Within HSE06, an O vacancy decorated with 2 H near the interface of amorphous SiO₂ on amorphous InGaZnO₄ (model no. 2) (5.7 Å from interface 1 on the amorphous SiO₂ side) (remark: one site in one model; the passivant doesn't stay bonded at the defect; includes a wider rearrangement of the stack; its depth differs with its charge; not checked against measurements) is found to have a passivation reaction energy (negative if exothermic) exchanging atoms with H2 molecules (Fermi level at mid-gap of amorphous InGaZnO4) of -1.36 eV.